Calculated properties

compound; space group; method; mixing energy relative to TaNiCu₄ and TaNiCo₄ in the F4̄3m structure [meV atom⁻¹]; VRH Poisson's ratio; longitudinal sound velocity vl (polycrystalline) [km s⁻¹]; polycrystalline transverse sound velocity [km s⁻¹]; Debye temperature derived from elastic moduli [K]
rhombohedral TaNiCo₃Cu; R3m; PBEsol; 34.53; 0.307; 5.723; 3.020; 443.6